DFT results

DFT-PBEsol gives orthorhombic Ag2Ga2TeSe3 (Fmm2, orthorhombic) a volume of 26 Å³/atom.
MACE-MPA-0 (machine-learned potential) gives Mn2Fe3PtNi4 (P4mm) a volume of 12 Å³/atom.